First-principles data

Q: What does r²SCAN give for Ni7Ge4 (Imm2)?
A: The volumetric mass density is 8.80 g/cm3, the energy relative to the most stable decomposition products is 26 meV atom⁻¹, the E_coh is 4.61 eV per atom and the DOS at the Fermi level is 0.52 per eV per atom.

Q: What does r²SCAN give for the (100) surface of Hf4NbN5 (I4/m)?
A: The vacuum work function is 2.5 eV.

Task: estimate the r²SCAN result for ScHfSbO6 (P312).
Answer: mean atomic volume 12 Å3/atom

Q: What does r²SCAN give for omega-RhCu2Al7?
A: The net magnetization is 0.0 μ_B/atom.

Task: estimate the HSE result for CuCd2GaTe4 (I-42m).
Answer: computed direct band gap 1.33 eV, volumetric mass density 5.75 g/cm3 and energy relative to the most stable decomposition products 21 meV atom⁻¹

Task: estimate the AMSET without the carriers' screening of phonons (r2SCAN's bands fitted to HSE06's, with spin-orbit coupling) result for β-silver gallium oxide (temperature: 300, bands: hse06, carriers: holes, doping: 19).
Answer: Seebeck coefficient calculated with AMSET at room temperature and a hole concentration of 10¹⁹ cm⁻³ 554 μV/K, maximum p-type power factor at room temperature from AMSET 2.1 μW/(cm K²), maximum p-type power factor along the best axis at room temperature from AMSET 3.5 μW/(cm K²), thermoelectric power factor (PF) anisotropy ratio, best/worst axis, with hole doping optimized for the best axis (AMSET, T = 300 K) 3.1 and ZT_max (p-type, T = 300 K, κph assumed) 0.06

Q: What does r2SCAN+rVV10 give for CoSb3 (cobalt triantimonide) (Im-3)?
A: The net magnetization is 0.0 μ_B/atom.

Q: What does harmonic phonons in HSE06 (as a correction to r2SCAN's) give for Sr2MgTeO6 (C2/m)?
A: The maximum HSE06 phonon frequency at Γ (no NAC) is 787 1/cm, the HSE06 most negative phonon frequency (0 if no imaginary modes) is -28 1/cm, the HSE06 frequency of the softest zone-centre optic mode (negative when imaginary) is 45 1/cm, the HSE06-calculated lowest vibrational frequency among modes that double the unit cell (negative for an unstable mode) is -28 1/cm and the highest phonon wavenumber from the HSE06 hybrid functional is 794 1/cm.